Calculated properties

Q: What does PBE give for the point defect Lu_La in trigonal Al2 Ge2 La1 (#164) (on 1 of 6 sublattice sites)?
A: The unit cell dimension a is 4.322 angstrom, the cell length c is 6.928 angstrom, the mean distance between the dopant and its 6 nearest neighbours is 3.027 angstrom and the volumetric strain based on volume per atom is -1.637 %.

Q: What does PBE give for monoclinic ordered Sn₀.₅Ge₀.₅ (#11)?
A: The unit cell dimension a is 7.628 angstrom, the unit-cell edge length b is 4.398 angstrom and the cell length c is 10.75 angstrom.

Q: What does r2SCAN+D3(BJ) give for the point defect P_Se (site 2 of 2) in trigonal ordered WS₀.₅SeTe₀.₅ (#156) (doped with 12.5% phosphorus)?
A: The unit cell dimension a is 3.324 angstrom, the cell length c is 13.00 angstrom, the mean distance between the dopant and its 3 nearest neighbours is 2.372 angstrom and the volumetric strain based on volume per atom is -0.935 %.

Q: What does r2SCAN give for the point defect Te_Se (next to 3 Cd and 1 Zn) in trigonal ordered Cd₀.₅Zn₀.₅Se (#156) (on 1 of 16 sublattice sites)?
A: The unit cell dimension a is 4.173 angstrom, the cell length c is 13.84 angstrom, the mean distance between the dopant and its 4 nearest neighbours is 2.706 angstrom and the volumetric strain based on volume per atom is 1.391 %.

Q: What does PBE+D3(BJ) give for the point defect Ta_W (site 4 of 4) in trigonal ordered WS₁.₇₅Te₀.₂₅ (#156) (on 1 of 12 sublattice sites)?
A: The unit cell dimension a is 3.207 angstrom, the cell length c is 24.58 angstrom, the mean distance between the dopant and its 6 nearest neighbours is 2.447 angstrom and the volumetric strain based on volume per atom is 0.539 %.

Q: What does PBE give for monoclinic Al1 Ga1 O3 (#8)?
A: The unit cell dimension a is 12.22 angstrom, the unit-cell edge length b is 3.009 angstrom, the cell length c is 5.770 angstrom, the density ρ is 4.664 g/cm3, the average nearest-neighbor distance ⟨dNN⟩ is 1.841 angstrom and the ∠(a, c) of the conventional cell is 103.8 degrees.

Task: estimate the PBEsol result for Y2Nb2N4SeS (P-6m2).
Answer: unit cell dimension a 3.654 angstrom and cell length c 12.88 angstrom

Q: What does PBE+D3(BJ) give for hexagonal ordered In₀.₅Ga₀.₅Te (#187)?
A: The unit cell dimension a is 4.190 angstrom and the cell length c is 17.00 angstrom.

Task: estimate the PBE result for vanadium replacing titanium in FeB-type TiSi (doped with 25% vanadium).
Answer: unit cell dimension a 6.419 angstrom, unit-cell edge length b 3.639 angstrom, cell length c 4.960 angstrom, mean distance between the dopant and its 7 nearest neighbours 2.575 angstrom and volumetric strain based on volume per atom -2.951 %

Task: estimate the PBE result for trigonal As3 Ga1 In2 (#156).
Answer: unit cell dimension a 4.274 angstrom and cell length c 10.48 angstrom

Q: What does PBEsol give for the point defect Sb_Cd (site 2 of 4) in trigonal Cd4 Mg2 Se3 Te3 (#156) (on 1 of 12 sublattice sites)?
A: The unit cell dimension a is 4.444 angstrom, the cell length c is 21.65 angstrom, the mean distance between the dopant and its 4 nearest neighbours is 2.907 angstrom and the volumetric strain based on volume per atom is 1.348 %.

Q: What does PBE give for the point defect Ag_Ge in monoclinic Ge1 O6 Si2 (#5) (on 1 of 4 sublattice sites)?
A: The unit cell dimension a is 8.898 angstrom, the unit-cell edge length b is 4.970 angstrom, the cell length c is 5.724 angstrom, the mean distance between the dopant and its 4 nearest neighbours is 1.987 angstrom and the volumetric strain based on volume per atom is 3.168 %.

Task: estimate the PBEsol result for Zn substituting for Ga in InGaAsSb (Pmm2) (under -2.4% of biaxial strain in the (100) plane ({100} on the underlying tetragonal axes), 12.5% Zn).
Answer: unit cell dimension a 4.223 angstrom, unit-cell edge length b 4.350 angstrom, cell length c 5.977 angstrom, mean distance between the dopant and its 4 nearest neighbours 2.521 angstrom and volumetric strain based on volume per atom -0.398 %

Measurements on Co (Fm-3m) find a = 3.561 Å (cubic).
Q: What does PBEsol give for Co (Fm-3m)?
A: The unit cell dimension a is 3.470 angstrom.

Task: estimate the PBEsol result for the point defect Sb_Si (9-fold site) in α-Ta₅Si₃ (#140) (doped with 16.7% antimony).
Answer: unit cell dimension a 6.598 angstrom, cell length c 11.94 angstrom, mean distance between the dopant and its 9 nearest neighbours 2.715 angstrom and volumetric strain based on volume per atom 3.897 %

Q: What does PBEsol give for the point defect Mn_V in trigonal N3 V2 (#164) (on 1 of 14 sublattice sites) (remark: doubtful)?
A: The unit cell dimension a is 2.765 angstrom, the cell length c is 6.209 angstrom, the mean distance between the dopant and its 6 nearest neighbours is 1.990 angstrom and the volumetric strain based on volume per atom is -0.842 %.